1. In2S2Te in I4_1md: PET-OMAD-S (machine-learned potential) elastic stiffness coefficient c44 11.05 GPa, Poisson's ratio from the Hill-averaged bulk and shear moduli 0.246, longitudinal wave velocity of the polycrystalline aggregate 2.689 km s⁻¹, isotropic aggregate VS 1.560 km s⁻¹, Debye temperature from elastic constants 164.3 K
2. K2NaLiS2 in P-4m2: DFT-HSE06 computed band gap 3.98 eV
3. rubidium strontium cadmium sulfide (Rb2SrCd2S4) in C2/m: PET-OMAD-S (machine-learned potential) volume 27.9 Å3/atom
4. sodium lithium actinium phosphide (NaLi2AcP2) in P-3m1: r²SCAN+D3(BJ) electron band mass 0.48 m_e
5. VAu3S2Te2 in Cmm2: PET-MAD-S 1.6 (machine-learned potential) volume 26.9 Å3/atom
6. Ga3Ba3Ge2SbO14 in P321: DFT-r2SCAN volume 14.6 Å3/atom
7. cesium gold chloride (Cs3Au2Cl) in P4/mmm: DFT-PBEsol highest Γ-point phonon frequency of the simulation cell 120.9 cm^-1
8. RbNaTeI6 in P312: DFT-r2SCAN relative permittivity εr (electronic contribution, averaged over directions) 3.907, long-wavelength index of refraction (isotropic average) 1.977
9. B19 IrW in Pmma: PET-OMat-S (machine-learned potential) min. optical phonon freq. at Γ (imag. as negative) 84.89 cm^-1
10. Cd4HgSe5 in I-4m2: Stillinger-Weber (force field) elastic stiffness coefficient c44 32.61 GPa, Poisson's ratio from the Hill-averaged bulk and shear moduli 0.273, longitudinal wave velocity of the polycrystalline aggregate 3.817 km s⁻¹, isotropic aggregate VS 2.132 km s⁻¹, Debye temperature from elastic constants 233.4 K
11. lanthanum zirconium niobium oxide (LaZrNbO6) in P312: DFT-PBEsol min. optical phonon freq. at Γ (imag. as negative) 63.50 cm^-1, relative permittivity εr (electronic contribution, averaged over directions) 4.799, long-wavelength index of refraction (isotropic average) 2.191, Δn (ne − no) -0.216
12. ordered Ca2Ta0.5Nb0.5N3 in C2: DFT-r2SCAN volume 12.9 Å3/atom